DFT-HSE06 run on Al2Pd8Sb(100) surface [C2/m], 19.8 Å film finished: electronic density of states near the Fermi level (within about 0.2 eV) = 0.327 states/eV per atom
DFT-r2SCAN run on S2Sc3(11-20) surface [R-3m], 3.6 Å film finished: electronic density of states near the Fermi level (within about 0.2 eV) = 1.365 states/eV per atom
DFT-r2SCAN run on CLa4Se3(010) surface [P2/c], 8.4 Å film finished: electronic density of states near the Fermi level (within about 0.2 eV) = 0.435 states/eV per atom
r2SCAN+SOC run on AsBiRu(010) surface [P21/c], 9.7 Å film finished: electronic density of states near the Fermi level (within about 0.2 eV) = 0.450 states/eV per atom